DFT results

Q: What does optB88-vdW give for L21 ScPd2In?
A: The electronic density of states near the Fermi level (within about 0.2 eV) is 0.516 states/eV per atom and the mean carrier speed at the Fermi energy is 6.263 10⁵ m/s.

Task: estimate the r²SCAN+rVV10 result for IrNi5 (Cmmm) ((010) biaxial strain, ε = -2.25%).
Answer: electronic density of states near the Fermi level (within about 0.2 eV) 1.109 states/eV per atom, spin polarization P close to the Fermi level -67.48 % and maximum local spin moment 0.847 μB

Q: What does LDA give for V6PdSb (Pm-3)?
A: The electronic density of states near the Fermi level (within about 0.2 eV) is 1.813 states/eV per atom and the maximum local spin moment is 0.000 μB.

Task: estimate the r2SCAN result for ZnPd3 (I4/mmm).
Answer: electronic density of states near the Fermi level (within about 0.2 eV) 0.721 states/eV per atom and mean carrier speed at the Fermi energy 3.007 10⁵ m/s

Task: estimate the vdW-DF2 result for TaGe2 (Fddd).
Answer: electronic density of states near the Fermi level (within about 0.2 eV) 0.413 states/eV per atom

Task: estimate the r2SCAN result for TaTi3Sb2P2 (P3m1) (keeping the ZrTi3Sb2P2 lattice).
Answer: electronic density of states near the Fermi level (within about 0.2 eV) 0.420 states/eV per atom

Task: estimate the r2SCAN result for GaAlAsBi (R3m).
Answer: electronic density of states near the Fermi level (within about 0.2 eV) 0.043 states/eV per atom

Q: What does vdW-DF-C09 give for PtNb2S4Se2 (C2/m)?
A: The electronic density of states near the Fermi level (within about 0.2 eV) is 0.185 states/eV per atom.

Task: estimate the MS-PBEl result for L12 CrNi3 (-1% [001] uniaxial strain).
Answer: electronic density of states near the Fermi level (within about 0.2 eV) 0.961 states/eV per atom, mean carrier speed at the Fermi energy 2.113 10⁵ m/s, spin polarization P close to the Fermi level 72.91 %, maximum local spin moment 2.582 μB, strain energy per atom 0.479 meV/atom and uniaxial tensile stress (negative in compression) -1.901 GPa

Task: estimate the HSE06 result for Co2N (Pnnm) (+2.4% biaxial strain in the (001) plane, other dimensions held).
Answer: electronic density of states near the Fermi level (within about 0.2 eV) 0.442 states/eV per atom, strain energy per atom 18.72 meV/atom and average in-plane stress (tensile positive) 13.49 GPa

Task: estimate the r2SCAN result for YScSn2 (Amm2).
Answer: electronic density of states near the Fermi level (within about 0.2 eV) 0.538 states/eV per atom and mean carrier speed at the Fermi energy 4.603 10⁵ m/s

Q: What does r2SCAN give for Nb2VMn3 (P4/mmm) (+3% biaxial strain in the (110) plane)?
A: The electronic density of states near the Fermi level (within about 0.2 eV) is 0.303 states/eV per atom, the strain energy per atom is 26.61 meV/atom and the average in-plane stress (tensile positive) is 9.916 GPa.